crystal; space group; method; computed energy band gap [eV]
Bi12Sc11InO48; No. 5; HSEsol; 2.79